compound  symmetry  method  ΔHf [eV/atom]
Tl2Sr3Br8  C2/m  r2SCAN+rVV10  -1.90